1. C15 TaV$_{2}$ (Fd$\bar{3}$m, No. 227), uniaxial [001] strain of +1%: DFT-PBEsol lowest optical phonon at the zone centre (negative if imaginary) 153.3 cm⁻¹
2. tetragonal MnFeNi$_{6}$ (P4/mmm, No. 123), biaxially strained by -1.2% in the (001) plane: DFT-PBE net magnetic moment 1.22 μB per atom
3. YSc2Al2N5 (R-3m): MACE-MPA-0 (machine-learned potential) bulk modulus 203 GPa
4. orthorhombic Li$_{2}$PdP$_{2}$O$_{7}$ (Imma, No. 74), uniaxial [100] strain of +2.25%: DFT-PBE mean electron effective mass 3.50 electron masses
5. rhombohedral Cd$_{7}$SeTe$_{6}$ (R$\bar{3}$m, No. 166): DFT-PBE computed band gap 0.00 eV
6. trigonal Au$_{2}$In$_{6}$Sn (P$\bar{3}$m1, No. 164), P$\bar{3}$m1-ordered, unlike-pair fraction 17%: PET-MAD-S 1.6 (machine-learned potential) formation energy -0.18 eV per atom
7. Cs2PdI6 (Fm-3m), +1% axial strain in the [110] direction: DFT-HSE06 computed band gap 0.46 eV
8. tetragonal ordered Hf$_{0.5}$Zr$_{0.25}$Ti$_{0.25}$Se$_{2}$ (I$\bar{4}$2m, No. 121): SevenNet-0 (machine-learned potential) lowest optical phonon at the zone centre (negative if imaginary) 31.99 cm⁻¹